formula, symmetry, system, functional, vacancy-induced change in total magnetic moment [Bohr magnetons]
AgHg2InS4, Cm, neutral Ag vacancy, r²SCAN+rVV10, 0.00
Ca2Cu2Ag, Cmmm, neutral Cu vacancy, r2SCAN, 0.00
MgZnSn₂O₆, "R3, No. 146", v_{Zn}⁰, r2SCAN, 1.99
ScAgZn₄, "F-43m, No. 216", v_{Zn}⁰, r2SCAN, 0.00
InSb₂Se₃, "P-3m1, No. 164", v_{Se}⁰, r²SCAN+rVV10, 0.00
Hf6CN5, C2/m, neutral N vacancy, r2SCAN, 0.00
CuCd₂GaTe₄, "I-4, No. 82", v_{Te}⁰, r²SCAN+rVV10, 0.00
Rb₂Ag₂HfS₄, "C222, No. 21", v_{S}⁰, r²SCAN+rVV10, 0.00
Sc₃BO₆, "Pnma, No. 62", v_{O}⁰, r2SCAN, 0.00
TaMnIr2, P4/mmm, neutral Mn vacancy, r2SCAN, 6.13
chalcopyrite CuGaS₂, -, v_{Cu}⁰, r²SCAN+rVV10, 0.00
CdZn₄Se₅, "I-4m2, No. 119", v_{Cd}⁰, r²SCAN+rVV10, 0.00